strontium manganese rhodium phosphide SrMnRhP2 [I-4m2] by HSE06 → calculated band gap 0.0 eV
ScInGaAl intermetallic [Pmmm] by HSE06 → bulk modulus 76 GPa
NbAg2Au intermetallic [I4/mmm] by optB88-vdW → density of states within about 0.2 eV of the Fermi level 0.562 states/eV per atom, mean Fermi velocity 3.541 10⁵ m/s
sodium strontium lanthanum sulfide NaSr2LaS4 [P2/m] by LDA → mean electron effective mass 0.46 electron masses
ordered MnCd0.5Hg0.5S1.5Se0.5 [Pm] by r²SCAN (remark: not the ground state) → net magnetic moment 1.2 μB per atom
B2PSb [R3m], +1.5% (0001) biaxial strain by r²SCAN (remark: without LO-TO splitting) → highest zone-center phonon frequency 757 cm⁻¹
Ta2WCo intermetallic [Fm-3m] by r²SCAN → volume 16 Å³ per atom
RuRh2Al3 [P4/mmm] by PBEsol → volume 13 Å³ per atom
Mn2HgSeTe2 [Cm] by PBEsol (remark: not the ground state) → net magnetic moment 1.6 μB per atom
InGa2TeSe2 [P3m1], +3.6% biaxial strain in the (0001) plane by HSE06+D3(BJ) → volume 28 Å³ per atom
In2SiGeS6 [Cm] by SG4 → mean electron effective mass 0.39 electron masses
titanium telluride TiTe3 [P21/m], 8 GPa by r2SCAN+rVV10 → density of states within about 0.2 eV of the Fermi level 0.344 states/eV per atom